Computed values

r2SCAN with the RPA's correction gives V_Al⁰ in PtCu₅Al₂ in P-4m2 a RPA-corrected aluminum vacancy formation energy of 2.18 eV.
r2SCAN with the RPA's correction gives V_Al⁰ in chalcopyrite copper aluminum telluride a RPA-corrected aluminum vacancy formation energy of 3.21 eV.